DFT results

According to GGA-PBE, SmBi₂O₄I (P4/mmm) (remark: 4f moments left out) has a magnetic moment of 0.0 μB/atom.

According to HSEsol, MgAl₂Se₄ (I4̄) has a computed min. direct gap of 3.69 eV, a density of 3.72 g/cm3 and an E_hull (compound itself excluded from the hull) of 11 meV per atom.